We ran DFT-PBE on CsZnSb (P4/nmm) and found that its density is 5.05 g/cm³, its energy above competing phases is 50 meV/atom, its cohesive energy is 1.85 eV/atom and its states at Fermi level is 0.18 per eV per atom.

When ordered Ba0.5Ca0.5Cl2 (Pmc21) is calculated with r2SCAN+rVV10, the density is 3.40 g/cm³, the energy above competing phases is 33 meV/atom and the cohesive energy is 4.50 eV/atom.

We ran r2SCAN+rVV10 on Cs2PtXe (Fm-3m) and found that its density is 6.23 g/cm³ and its cohesive energy is 1.94 eV/atom.

We ran DFT-r2SCAN on Ca2Sn (dicalcium stannide) (P63/mmc) and found that its density is 3.67 g/cm³, its energy above competing phases is 18 meV/atom, its cohesive energy is 3.22 eV/atom and its states at Fermi level is 0.09 per eV per atom. In experiments on Ca2Sn (Pnma), the density is 3.47 g/cm³ (single crystal, 273 K).

When half-Heusler ScNiSb (F-43m) is calculated with r2SCAN+rVV10, the density is 6.74 g/cm³, the energy above competing phases is -239 meV/atom and the cohesive energy is 4.97 eV/atom.

We ran DFT-PBE on ScPt3 (Pm-3n) and found that its density is 15.36 g/cm³, its energy above competing phases is 364 meV/atom, its cohesive energy is 5.86 eV/atom and its states at Fermi level is 1.17 per eV per atom.

We ran r2SCAN+rVV10 on TlTaS3 (Pnma) and found that its density is 6.96 g/cm³, its energy above competing phases is -36 meV/atom and its cohesive energy is 4.94 eV/atom.

We ran r2SCAN+rVV10 on RbPbCl3 (Pnma) and found that its density is 4.50 g/cm³, its energy above competing phases is 46 meV/atom and its cohesive energy is 3.35 eV/atom.

When Si2N3H (silicon nitride imide) (Cmc21) is calculated with DFT-r2SCAN, the density is 2.74 g/cm³, the energy above competing phases is -20 meV/atom and the cohesive energy is 5.43 eV/atom.

When RbMnP (P4/nmm) is calculated with DFT-PBE, the density is 3.11 g/cm³, the energy above competing phases is -18 meV/atom, the cohesive energy is 3.15 eV/atom and the states at Fermi level is 0.39 per eV per atom.

We ran DFT-r2SCAN on TiH3 (Pm-3n) and found that its density is 3.74 g/cm³, its energy above competing phases is 177 meV/atom, its cohesive energy is 3.15 eV/atom and its states at Fermi level is 0.28 per eV per atom.

When CrPt3 (Pm-3n) is calculated with DFT-PBE, the density is 16.92 g/cm³, the energy above competing phases is 305 meV/atom, the cohesive energy is 5.13 eV/atom and the states at Fermi level is 1.44 per eV per atom.

We ran DFT-HSE06 on Rb2PtAs2 (Cmcm) and found that its density is 5.63 g/cm³ and its energy above competing phases is 240 meV/atom.

When Na2PtS3 (C2/m) is calculated with DFT-PBE, the density is 4.73 g/cm³, the energy above competing phases is 11 meV/atom and the cohesive energy is 3.55 eV/atom.

When NaLiGeO3 (C2/m) is calculated with DFT-r2SCAN, the density is 4.43 g/cm³, the energy above competing phases is 30 meV/atom and the cohesive energy is 4.52 eV/atom.

We ran r2SCAN+rVV10 on CuMnI3 (C2221) and found that its density is 5.02 g/cm³ and its cohesive energy is 2.91 eV/atom.

When Na2H(BH4) (Pc) is calculated with DFT-r2SCAN, the density is 1.07 g/cm³ and the cohesive energy is 2.83 eV/atom.

When Na2PtH4 (I4/mmm) is calculated with DFT-r2SCAN, the density is 4.53 g/cm³, the energy above competing phases is -33 meV/atom and the cohesive energy is 2.90 eV/atom.

When Zn3Al2Sb2Te3 (Imm2) is calculated with r2SCAN+rVV10, the density is 5.10 g/cm³, the energy above competing phases is 8 meV/atom and the cohesive energy is 2.97 eV/atom.

When BaMnF4 (barium manganese fluoride) (Cmc21) is calculated with r2SCAN+U+rVV10, the density is 4.76 g/cm³ and the energy above competing phases is 0 meV/atom. As measured, it has a density of 4.634 g/cm³ (orthorhombic, single crystal, 298 K, X-ray lattice constants).

When ThMn (Pm-3m) is calculated with DFT-r2SCAN, the density is 9.58 g/cm³, the energy above competing phases is 149 meV/atom, the cohesive energy is 4.45 eV/atom and the states at Fermi level is 1.09 per eV per atom.

When Rb2Ti2O5 (C2/m) is calculated with DFT-PBE, the density is 3.73 g/cm³ and the cohesive energy is 5.75 eV/atom.

We ran r2SCAN+rVV10 on GdSI (Pmmn) and found that its density is 5.02 g/cm³, its energy above competing phases is 14 meV/atom and its cohesive energy is 4.97 eV/atom. Experimentally, GdSI (hexagonal, P-6) has a density of 4.98 g/cm³ (X-ray density).

We ran DFT-r2SCAN on rhombohedral B13C2 and found that its density is 2.46 g/cm³, its cohesive energy is 6.47 eV/atom and its states at Fermi level is 0.221 per eV per atom. In experiments on B6.5C (alloy, R-3m), the density is 2.44 g/cm³ (X-ray).